A neutral Ga-on-In antisite in InGa3P2As2 in P3m1 (32-atom cell) was studied in B3PW91, where its computed width of the largest electronic gap close to EF equals 1.740 eV and its computed energy separation between the highest filled and lowest empty states equals 1.740 eV.